Simulation summary

| crystal | space group | system | method | result |
|---|---|---|---|---|
| Al₃N₄Y | Cm, No. 8 | - | evGW0 | calculated band gap 4.2 eV |
| Be₂GaTi₂ | P4/mbm, No. 127 | (001) surface plane, slab: large | BEEF-vdW, on RPBE's structures | adsorption energy of H by BEEF-vdW -1.23 eV; adsorption energy of CO by BEEF-vdW -3.55 eV; adsorption energy of H less that of CO by BEEF-vdW 2.31 eV |
| CaO₁₀S₃ | P2₁/c, No. 14 | - | r2SCAN | density 2.55 g/cm³; energy above competing phases -19 meV/atom; cohesive energy 4.52 eV/atom |
| Ca₇Mg₂₄O₃₂Pb | Fmmm, No. 69 | - | r2SCAN0 | volume 10 Å³/atom |